First-principles data

non-crystalline SiO2 with 4.1 surface OH groups per square nanometer, H2O adsorbed on a full inhibitor layer of methanesulfonic acid (bound by MeSO3H + OH* → CH3SO3* + H2O; 3.4 per nm²), surface cell area 1.45 nm², p = 10 Pa / transition-state theory on HSE06-D3(BJ)//r²SCAN+rVV10 (remark: r2SCAN+rVV10 missed its lab check on layers' densities and losses; one patch of a glass that a learned potential made; the slab has a lower form) / log10 of the equilibrium fractional coverage by the intact molecule, ignoring reactions (250 °C): -6.1